DFT results

| Crystal | Space group | Case | Method | Result |
|---|---|---|---|---|
| ordered In0.5Ga0.5N | P-4m2, No. 115 | - | GFN1-xTB (tight binding) | shear modulus (Hill average) 39.67 GPa; Young's modulus (Hill average) 103.4 GPa; elastic constant C11 150.1 GPa; elastic constant C12 44.82 GPa; elastic constant C13 69.54 GPa; elastic constant C33 118.7 GPa |
| PtSnS4 | - | isolated sheet | DFT-LDA | electron affinity 5.1 eV |
| In3GaAs4 | P-43m | - | DFT-LDA | volume 26 Å³ per atom |
| CuPtAsI | P3m1 | - | GGA-PBE | formation energy 0.0 eV per atom |
| Sn2ZrSr3O9 | Cmmm, No. 65 | -2% isotropic strain within the (010) plane | GGA-PBEsol | hole mass (harmonic mean over directions) 1.158 m_e; energy relative to the unstrained cell 11.43 meV/atom; mean in-plane stress, positive in tension -6.674 GPa |
| AlBP2 | P-3m1 | at 4 GPa | PBE+D3(BJ) | lattice constant a 3.208 Å; lattice constant c 12.28 Å; density 3.028 g/cm³; mean distance to the nearest neighbour 2.083 Å; shortest distance from B to its first shell of neighbours 1.911 Å; longest distance from B to its first shell of neighbours 1.911 Å |
| Sn5Si | P-3m1, No. 164 | - | r²SCAN | shear modulus (Hill average) 28.43 GPa; Young's modulus (Hill average) 71.14 GPa; elastic constant C11 91.35 GPa; elastic constant C12 28.46 GPa; elastic constant C13 22.70 GPa; elastic constant C33 98.36 GPa |
| ordered AlP0.8As0.2 | I-4, No. 82 | uniaxial strain ε = +2.4% along [001] | GGA-PBEsol | volume 21 Å³ per atom |